Calculated properties

| crystal | symmetry | system | theory | remark | result |
|---|---|---|---|---|---|
| orthorhombic Ba₂Cu₇Se₆ | Amm2 | element: Cu, temperature: 600, vacancies: 0 | PET-MAD corrected by r2SCAN, by classical dynamics | - | log D_tr (or upper bound) for Cu in the ideal lattice at T = 600 K -5.84 log₁₀ of cm²/s; Cu diffusion activation energy E_a (pristine crystal, MD with a DFT-corrected MLIP) 0.32 eV |
| monoclinic Rb₃Cu₈S₆ | C2/m | - | PET-MAD corrected by r2SCAN, by classical dynamics | an upper limit | log D_tr (or upper bound) for Cu in the ideal lattice at T = 600 K -6.60 log₁₀ of cm²/s |
| monoclinic K₂Cu₂GeS₄ | P2/c | - | PET-MAD corrected by r2SCAN, by classical dynamics | an upper limit | log D_tr (or upper bound) for Cu in the ideal lattice at T = 600 K -8.22 log₁₀ of cm²/s; log₁₀ of the MD-simulated 600 K Cu ionic conductivity σ (defect-free lattice, DFT-corrected machine-learning potential, may be an upper limit) -3.28 S/cm |